Computed values

Crystal & System & Theory & Remark & Result \\
\hline
OH-covered SiO$_2$ (101) surface (α-cristobalite model) with 4.9 (Si-O)3Si-OH groups per nm² & etch step (*CH2)(*O)2SiF + HF(g) + NH3(g) → (*O)2SiF2 + *CH3 + NH3(g) (HF breaking the Si-C back bond, with NH3 as the proton's relay; CH2 in place of one of the site's O neighbours), 1.63 nm² cell & rev-vdW-DF2//r²SCAN+rVV10 & r2SCAN+rVV10 missed its lab check on barriers & energy barrier from the adsorbed state 2.30 eV; transition-state energy vs. reactants at infinite separation 0.79 eV; reverse barrier from the adsorbed products 1.71 eV \\
Si(110), with one H on each top Si atom & etch step (*Si)(*SiH)Si(OH)2 + H2O(g) + NH3(g) → (*SiH)Si(OH)3 + *SiH + NH3(g) (H2O breaking the Si-Si back bond, with NH3 as the proton's relay; once the site has reacted with 1 H2O), 1.25 nm² cell & RPBE//r²SCAN+rVV10 & r2SCAN+rVV10 missed its lab check on barriers; the saddle covers only part of the step & activation energy E$_a$ with respect to the adsorbed reactant state 0.67 eV; relative TS energy (separated reactants = 0) 0.22 eV; reverse barrier from the adsorbed products 1.40 eV \\
bare Ge(100) showing the p(2×2) buckled-dimer structure & reaction Sn(NMe2)4 → Sn(NMe2)3* + NMe2* (dissociative adsorption), 1.28 nm² cell & r²SCAN+rVV10 & this method missed its lab check on barriers; a lower path may exist; no saddle was found & barrier height with respect to the start of the path 0.00 eV \\